Computed values

| crystal | space group | system | functional | result |
|---|---|---|---|---|
| ScCr2Te4 (scandium chromium telluride) | C2/m | - | rev-vdW-DF2 | net magnetic moment μ 1.0 μB/atom |
| SnZr4Se5Te5 | P3m1 | Se-site P (site 5 of 5), on 1 of 20 sublattice sites | TASK | average DOS within approximately ±0.4 eV of the Fermi level 0.151 states/eV per atom |